Calculated properties

With transition-state theory on HSE06-D3(BJ)//r²SCAN+rVV10 with a ωB97M-V cluster correction, we obtain for the etch step (*N)2SiF2 + HF(g) + HF(g) → (*N)SiF3 + *NH + HF(g) (HF breaking the Si-N back bond, with a second HF as the proton's relay; once the site has reacted with 1 HF) on β-Si3N4(10-10) with a mixed termination of 4.5 NH2 nm⁻² and 4.5 NH nm⁻² (cell area 1.32 nm²) (remark: r2SCAN+rVV10 missed its lab check on barriers; a higher saddle may lie on the way; a proton is already shared or passed in the adsorbed state) a log10(k/s⁻¹) for barrier crossing from the adsorbed state at 25 °C of -22.0, a log10(k/s⁻¹) for barrier crossing from the adsorbed state at 250 °C of -7.1 and a log10(k/s⁻¹) for barrier crossing from the adsorbed state at 600 °C of 0.8.
Calculations on the reaction C2H5* + H* → C2H6(g) (recombinative desorption) at two top atoms that face each other across a trough (Al-C2H5 and As-H) on otherwise clean (110)-oriented AlAs surface (1.36 nm² supercell) with transition-state theory on RPBE//r²SCAN+rVV10 (remark: r2SCAN+rVV10 missed its lab check on barriers) yield a log10(k/s⁻¹) at 400 °C of 5.3, a log10(k/s⁻¹) at 550 °C of 6.6 and a log10(k/s⁻¹) at 700 °C of 7.5.
Calculations on the reaction O-H* + O-GaMe2* → (O)2GaMe* + CH4 (later ligand exchange; following O-H* + GaMe3 → O-GaMe2* + CH4; the grafted Ga is bonded to two O of the surface) on hydroxylated HfO2(001) of the monoclinic phase, with 7.6 bridging OH groups per nm² (cell area 1.06 nm²) with transition-state theory on rev-vdW-DF2//r²SCAN+rVV10 (remark: r2SCAN+rVV10 missed its lab check on barriers; may be largely strain) yield a log10 of the barrier-crossing rate constant (k in s⁻¹) at 100 °C of -6.8, a log10 of the barrier-crossing rate constant (k in s⁻¹) at 200 °C of -2.8, a log10 of the barrier-crossing rate constant (k in s⁻¹) at 300 °C of -0.2 and a log10 of the barrier-crossing rate constant (k in s⁻¹) at 400 °C of 1.6.
Calculations on the reaction O-SiH3* + H2Se → O-SiH2(SeH)* + H2 (co-reactant's ligand exchange; following O-H* + SiH3(NiPr2) → O-SiH3* + HNiPr2; the grafted Si is bonded to one O of the surface) on α-cristobalite SiO2(101) with 4.9 single silanols per nm² (1.63 nm² cell) with transition-state theory on HSE06-D3(BJ)//r²SCAN+rVV10 with a CCSD(T) cluster correction (remark: r2SCAN+rVV10 missed its lab check on barriers) yield a log10(k/s⁻¹) from the adsorbed state at 300 °C of -6.5 and a log10(k/s⁻¹) from the adsorbed state at 400 °C of -4.0.
With transition-state theory on r²SCAN+rVV10, we obtain for the reaction SiH2CH3* + H* → SiH2* + CH4(g) (elimination from an adsorbed fragment; the group's CH3 leaves with the other site's H) at two bonded surface atoms (Ge-SiH2CH3 and Ge-H) on otherwise H-terminated Ge(110) (1.36 nm² supercell) (remark: not checked against measurements) a log10 of the rate constant in s⁻¹ from the start of the path at 300 °C of -8.8, a log10 of the rate constant in s⁻¹ from the start of the path at 400 °C of -5.5 and a log10 of the rate constant in s⁻¹ from the start of the path at 500 °C of -3.1.
With transition-state theory on rev-vdW-DF2//r²SCAN+rVV10, we obtain for the reaction SiHMe3 → SiMe3* + H* (dissociative adsorption) on Cu(111) clean surface (0.88 nm² supercell) (remark: r2SCAN+rVV10 missed its lab check on barriers) a log10(k/s⁻¹) from the adsorbed state at 300 °C of 9.7 and a log10(k/s⁻¹) from the adsorbed state at 400 °C of 10.0.
Calculations on the reaction Ga(CH3)3(g) + H* → Ga(CH3)2* + CH4(g) (exchange with a surface group; the two bonds swap partners) at a surface Ge atom next to Ge on (2×1) phase of H-capped Si(001) (cell area 2.36 nm²) with transition-state theory on r²SCAN+rVV10 (remark: not checked against measurements) yield a log10(k/s⁻¹) from the adsorbed state at 800 °C of 7.9 and a log10(k/s⁻¹) from the adsorbed state at 1000 °C of 8.5.
Calculations on the reaction N-Ta(NtBu)(NEt2)2* + H → N-Ta(NtBu)(NEt2)* + HNEt2 (ligand's removal by a hydrogen atom; following N-H* + Ta(NtBu)(NEt2)3 → N-Ta(NtBu)(NEt2)2* + HNEt2; the grafted Ta is bonded to one N of the surface) on θ-TaN(0001), with a full layer of NH in the places of the next N (0.89 nm² cell) with transition-state theory on rev-vdW-DF2//r²SCAN+rVV10 (remark: not checked against measurements; its electronic state is in doubt) yield a log10(k/s⁻¹) from the adsorbed state at 100 °C of 1.6, a log10(k/s⁻¹) from the adsorbed state at 200 °C of 4.1, a log10(k/s⁻¹) from the adsorbed state at 300 °C of 5.7 and a log10(k/s⁻¹) from the adsorbed state at 400 °C of 6.9.
Calculations on the reaction O-H* + O-Zr(NEtMe)3* → (O)2Zr(NEtMe)2* + HNEtMe (later ligand exchange; following O-H* + Zr(NEtMe)4 → O-Zr(NEtMe)3* + HNEtMe; the grafted Zr is bonded to one O and one OH of the surface) on hydroxylated hexagonal La2O3(0001), with 10.0 OH per nm² (1.20 nm² cell) with transition-state theory on HSE06-D3(BJ)//r²SCAN+rVV10 (remark: r2SCAN+rVV10 missed its lab check on barriers) yield a log10(k/s⁻¹) at 100 °C of 10.5, a log10(k/s⁻¹) at 200 °C of 11.0, a log10(k/s⁻¹) at 300 °C of 11.3 and a log10(k/s⁻¹) at 400 °C of 11.5.
Calculations on the reaction Si-H* + WF6 → Si-WF5* + HF (ligand exchange on a hydrogen-ended surface) on 4H-polytype SiC(0001) carrying one H on every surface Si atom (cell area 0.98 nm²) with transition-state theory on HSE06-D3(BJ)//r²SCAN+rVV10 (remark: not checked against measurements; a lower path may exist; on the hexagonally stacked one of this polytype's two terraces) yield a log10(k/s⁻¹) from the adsorbed state at 300 °C of -13.7 and a log10(k/s⁻¹) from the adsorbed state at 400 °C of -9.8.
Calculations on the reaction N-H* + N-Al(NH2)2* → (N)2Al(NH2)* + NH3 (condensation; following N-H* + AlMe3 → N-AlMe2* + CH4 and then N-AlMe2* + NH3 → N-AlMe(NH2)* + CH4 and then N-AlMe(NH2)* + NH3 → N-Al(NH2)2* + CH4; the grafted Al is bonded to one N and one NH2 of the surface) on AlN(10-10) surface with one NH2 bonded to each topmost Al atom and one H to each topmost N atom (cell area 0.93 nm²) with transition-state theory on RPBE//r²SCAN+rVV10 (remark: not checked against measurements; may be largely strain; the products lie above the transition state) yield a log10 of the barrier-crossing rate constant (k in s⁻¹) at 100 °C of 7.6, a log10 of the barrier-crossing rate constant (k in s⁻¹) at 200 °C of 8.7, a log10 of the barrier-crossing rate constant (k in s⁻¹) at 300 °C of 9.5 and a log10 of the barrier-crossing rate constant (k in s⁻¹) at 400 °C of 10.0.
Calculations on the ligand transfer O* + PF5 → O-PF4* + F*, which hands F to a top Zn atom (originally bonded to 3 O) on unmodified (10-10) surface of B4-type (wurtzite) ZnO (1.34 nm² supercell) with transition-state theory on ωB97M-V//r²SCAN+rVV10 (remark: not checked against measurements) yield a log10(k/s⁻¹) from the adsorbed state at 150 °C of 7.4, a log10(k/s⁻¹) from the adsorbed state at 250 °C of 8.5 and a log10(k/s⁻¹) from the adsorbed state at 350 °C of 9.3.
Calculations on the reaction O-InCl2* + H2O → O-InCl(OH)* + HCl (co-reactant's ligand exchange; following O-H* + InCl3 → O-InCl2* + HCl; the grafted In is bonded to one O and one OH of the surface) on hydroxylated bixbyite In2O3(111), OH_br density = 3.4 nm⁻² (br = bridging) (1.78 nm² supercell) with transition-state theory on HSE06-D3(BJ)//r²SCAN+rVV10 (remark: r2SCAN+rVV10 missed its lab check on barriers; a higher saddle may lie on the way; the products lie above the transition state; the saddle may be that of another motion) yield a log10(k/s⁻¹) from the adsorbed state at 400 °C of 2.4.
With transition-state theory on rev-vdW-DF2//r²SCAN+rVV10, we obtain for the reaction N-H* + ZnEt2 → N-ZnEt* + C2H6 (first ligand exchange) on TiN(111) with a full monolayer of NH in the next-layer N positions (0.93 nm² supercell) (remark: r2SCAN+rVV10 missed its lab check on barriers) a log10(k/s⁻¹) from the adsorbed state at 100 °C of 2.9, a log10(k/s⁻¹) from the adsorbed state at 200 °C of 4.9, a log10(k/s⁻¹) from the adsorbed state at 300 °C of 6.1 and a log10(k/s⁻¹) from the adsorbed state at 400 °C of 7.0.
Calculations on the reaction B(C2H5)3(g) + NH2* → NH(B(C2H5)2)* + C2H6(g) (exchange with a surface group; the two bonds swap partners) at a surface Ga atom on otherwise H-covered GaN(0001) (H on three top atoms in four, a neighbouring Ga bears H, 1.05 nm² cell) with transition-state theory on r²SCAN+rVV10 (remark: not checked against measurements; the surface rearranged as it relaxed) yield a log k (base 10, s⁻¹) relative to an intermediate as the starting state, T = 700 °C of 6.1, a log k (base 10, s⁻¹) relative to an intermediate as the starting state, T = 900 °C of 7.4 and a log k (base 10, s⁻¹) relative to an intermediate as the starting state, T = 1100 °C of 8.4.
Calculations on the reaction SiCl4(g) + H* → SiCl3* + HCl(g) (exchange with a surface group; the two bonds swap partners) at a surface Si atom on hydrogen-passivated silicon (001) surface with 2×1 periodicity (2.36 nm² supercell) with transition-state theory on ωB97M-V//r²SCAN+rVV10 with a CCSD(T) cluster correction (remark: not checked against measurements; another reaction may be faster) yield a log10(k/s⁻¹) from the adsorbed state at 800 °C of 2.7 and a log10(k/s⁻¹) from the adsorbed state at 1000 °C of 4.3.
With transition-state theory on rev-vdW-DF2//r²SCAN+rVV10, we obtain for the reaction O-H* + O-Ga(NMe2)2* → (O)2Ga(NMe2)* + HNMe2 (later ligand exchange; following O-H* + Ga(NMe2)3 → O-Ga(NMe2)2* + HNMe2; the grafted Ga is bonded to one O and one OH of the surface) on (010)-oriented β-Ga2O3 with a hydroxylated surface, 5.8 terminal and 5.8 bridge-bonded OH per nm² (1.37 nm² supercell) (remark: r2SCAN+rVV10 missed its lab check on barriers; other bonds change too; the products lie above the transition state) a log k (base 10, s⁻¹) relative to an intermediate as the starting state, T = 100 °C of 6.9, a log k (base 10, s⁻¹) relative to an intermediate as the starting state, T = 200 °C of 8.1, a log k (base 10, s⁻¹) relative to an intermediate as the starting state, T = 300 °C of 9.0 and a log k (base 10, s⁻¹) relative to an intermediate as the starting state, T = 400 °C of 9.5.
With transition-state theory on HSE06-D3(BJ)//r²SCAN+rVV10, we obtain for the ligand transfer O* + COF2 → O-COF* + F*, which hands F to a top Al atom (originally bonded to 3 O) on bare a-Al2O3 (1.11 nm² supercell) (remark: not checked against measurements; a higher saddle may lie on the way; one patch of a glass that a learned potential made; the saddle covers only a later part of the step) a log10(k/s⁻¹) from the adsorbed state at 150 °C of 7.4, a log10(k/s⁻¹) from the adsorbed state at 250 °C of 8.3 and a log10(k/s⁻¹) from the adsorbed state at 350 °C of 9.0.
Calculations on the reaction NH3(g) → NH2* + H* (dissociative adsorption; NH2 goes to the In atom and H to the N atom) at two bonded surface atoms (bare In and bare N) on adsorbate-free GaN(10-10) (1.32 nm² supercell) with transition-state theory on HSE06-D3(BJ)//r²SCAN+rVV10 (remark: r2SCAN+rVV10 missed its lab check on barriers) yield a log10(k/s⁻¹) from the adsorbed state at 700 °C of 9.4, a log10(k/s⁻¹) from the adsorbed state at 900 °C of 10.1 and a log10(k/s⁻¹) from the adsorbed state at 1100 °C of 10.6.
With transition-state theory on r²SCAN+rVV10, we obtain for the reaction Zn(C2H5)2(g) → ZnC2H5* + C2H5* (dissociative adsorption; ZnC2H5 goes to the As atom and C2H5 to the In atom) at two bonded surface atoms (bare In and bare As) on adsorbate-free InAs(110) (1.57 nm² supercell) (remark: this method missed its lab check on barriers) a log10(k/s⁻¹) from the adsorbed state at 400 °C of 9.5, a log10(k/s⁻¹) from the adsorbed state at 550 °C of 10.0 and a log10(k/s⁻¹) from the adsorbed state at 700 °C of 10.3.
With transition-state theory on RPBE//r²SCAN+rVV10, we obtain for the ligand transfer F* + AlCl(CH3)2 → Cl* + AlF(CH3)2, which hands Cl to a top Hf atom (originally bonded to 6 F; already with 1 Cl in place of as many F) on (100) facet of HfF4 (1.52 nm² supercell) (remark: r2SCAN+rVV10 missed its lab check on barriers; a higher saddle may lie on the way; a lower path may exist; the products lie above the transition state; the saddle may be that of another motion) a log10(k/s⁻¹) from the adsorbed state at 150 °C of 6.2, a log10(k/s⁻¹) from the adsorbed state at 250 °C of 7.5 and a log10(k/s⁻¹) from the adsorbed state at 350 °C of 8.5.
With transition-state theory on RPBE//r²SCAN+rVV10, we obtain for the etch step *OH + *OH → *O + H2O(g) (H2O forming from OH and a neighbouring OH; once the site has reacted with 2 HBr) on bare rutile SnO2(110) (1.29 nm² cell) (remark: not checked against measurements; sensitive to the slab's thickness; the initial surface may have a lower form) a log10 of the barrier-crossing rate constant in s⁻¹ at 25 °C of -19.9, a log10 of the barrier-crossing rate constant in s⁻¹ at 250 °C of -5.5 and a log10 of the barrier-crossing rate constant in s⁻¹ at 600 °C of 2.1.
With transition-state theory on HSE06-D3(BJ)//r²SCAN+rVV10, we obtain for the reaction SiH2Cl2(g) → SiH2Cl* + Cl* (dissociative adsorption) at the two atoms of one dimer (bare Si and bare Si) on Si(001)-(2×1):H with one P atom immediately below the reaction site, which is itself not part of the H coverage (2.36 nm² supercell) (remark: r2SCAN+rVV10 missed its lab check on barriers; a lower path may exist; its electronic state is in doubt) a log10(k/s⁻¹) from the adsorbed state at 400 °C of 9.9.
Calculations on the reaction B(C2H5)3(g) + NH2* → NH(B(C2H5)2)* + C2H6(g) (exchange with a surface group; the two bonds swap partners) at a surface In atom on otherwise H-covered InN(0001) (H on three top atoms in four, a neighbouring In bears H, 1.30 nm² cell) with transition-state theory on RPBE//r²SCAN+rVV10 (remark: not checked against measurements; the surface rearranged as it relaxed) yield a log k (base 10, s⁻¹) relative to an intermediate as the starting state, T = 400 °C of 3.7, a log k (base 10, s⁻¹) relative to an intermediate as the starting state, T = 550 °C of 5.4 and a log k (base 10, s⁻¹) relative to an intermediate as the starting state, T = 700 °C of 6.6.
Calculations on the reaction Br* + H* → HBr(g) (recombinative desorption) at the two atoms of one dimer (Ge-Br and Sn-H) on Ge(001)-(2×1):Cl surface, apart from the reacting sites (2.56 nm² supercell) with transition-state theory on r²SCAN+rVV10 (remark: this method missed its lab check on barriers; the products lie above the transition state) yield a log10(k/s⁻¹) at 300 °C of 2.1, a log10(k/s⁻¹) at 400 °C of 3.7 and a log10(k/s⁻¹) at 500 °C of 4.9.